At the HSE06 ΔSCF on r²SCAN+rVV10 geometries level, a Cl atom (in ClMoO2; bonded to Mo) of the adsorbed product of the step O-H* + MoO2Cl2 → O-MoO2Cl* + HCl on hydroxylated monoclinic HfO2 (-111) facet with 2.3 terminal OH and 2.3 μ-OH groups per nm² (coverage 0.76 per nm²) (remark: its lab check passed, but had no case like this; the product may have lower forms) shows a core-level Cl 2p3/2 binding energy (from the vacuum level of the adsorbate-free surface, calibrated to one measured line) of 204.49 eV.
According to PW6B95-D3(BJ)//ωB97X-D3(BJ), an intermediate of the gas-phase ligand exchange Co(tmeda)Cl2 + AlH3 → CoH(tmeda)Cl + AlH2Cl (quartet, with both the old and the new bonds; tmeda: tetramethylethylenediamine) (remark: not checked against measurements) has an enthalpy at 298 K relative to the separated reactants of -126.4 kJ/mol.
According to transition-state theory on optB88-vdW//r²SCAN+rVV10 (no better than guessing on published processes), the initial uptake of tricarbonyl(2,3-dimethylbutadiene)ruthenium after the inhibitor butanethiol (100 Pa; a full layer wherever it stays) on bare Cu(111) against SiOCH (modelled by methylated amorphous SiO2 with 2.8 Si-CH3 and 1.4 OH per nm²) (precursor at 10 Pa) (remark: r2SCAN+rVV10 missed its lab check on sticking probabilities; first steps on ideal surfaces, not a film's selectivity; one patch of a glass that a learned potential made; the limits are for a further step that takes 1 s or no time; the slab may have a lower form; this approach missed its lab check on selectivity; uptake on Cu(111) is rough; uptake on SiOCH may be too low) has a lower limit of log10 of the uptake rate on Cu(111) over that on SiOCH (250 °C) of -35.5 and a upper limit of log10 of the uptake rate on Cu(111) over that on SiOCH (250 °C) of -33.7.
According to optB88-vdW//rev-vdW-DF2, the reaction W(CH3)2* → W(CH3)* + CH3* on Si-terminated tetragonal WSi2(112) (remark: the same calculation in rev-vdW-DF2 missed its lab check; no saddle, as the path falls straight to the products; the top lies below the separated reactants or products) has an energy of the proposed path's top above the adsorbed reactant of -0.14 eV.
At the transition-state theory on r²SCAN-D4//PBE0-D3(BJ) level, the gas-phase reaction SiEt4 + HF → SiEt3F + C2H6 (remark: not checked against measurements; the barrier from the reactants' complex may be much higher) shows a log10 of the rate per molecule in s⁻¹ under 100 Pa of the co-reactant (200 °C) of -11.4, a log10 of the rate per molecule in s⁻¹ under 100 Pa of the co-reactant (300 °C) of -8.9 and a log10 of the rate per molecule in s⁻¹ under 100 Pa of the co-reactant (400 °C) of -7.1.
At the CCSD(T)//ωB97X-D3(BJ) level, gaseous SiF(OMe) (name: fluoro(methoxo)silicon) (remark: not checked against measurements; the ion is at best metastable) shows an adiabatic electron affinity of -0.06 eV and an anion vertical detachment energy of 0.31 eV.
According to HSE06 (partly with r²SCAN force constants) + T-matrix and Boltzmann transport, F on As's site in cubic BAs in F-43m (charge -1, 1 unpaired electron, F relaxed off the site, no free-carrier scattering) (remark: the same calculation in r2SCAN missed its lab check on dopants that give free carriers; leaves out scattering by the defect's spin or reorientation) has a threshold defect concentration (lowering the lattice thermal conductivity at 300 K by 10%) of 2.8e+17 cm⁻³ and a threshold defect concentration (lowering the lattice thermal conductivity at 300 K by 50%) of 2.9e+18 cm⁻³.
According to LDA, tetragonal (P42/nmc) ZrO2 with Sr on 3.12% of the cation sites and compensating vacancies on 1.56% of the O sites (clamped to the polar phase's (111) plane at -2% biaxial strain, in its own lowest orientation, one quasi-random Zr31SrO63 cell) (remark: the same calculation in r2SCAN+rVV10 missed its lab check) has an energy relative to the polar Pca21 film of -21.7 meV per formula unit.